{"compound": "PbGe4SiN8", "space_group": "I-4", "method": "DFT-LDA", "remark": "doubtful: it includes the strain energy of another functional's geometry", "enthalpy of formation [eV per atom]": -0.2}